- bilayer of GaSe-type GaInS2 (S-Ga-In-S from the bottom) on SnSe2 in AbC CbbC stacking, sites lettered from the bottom, anions in capitals, strained to a common lattice: r2SCAN+rVV10 (remark: not checked against measurements) energy relative to AbC AccA stacking 71.11 meV per unit cell, distance from the top atomic plane of the lower layer to the bottom atomic plane of the upper layer 3.830 Å, electrostatic potential jump from the vacuum below to the vacuum above -289.3 mV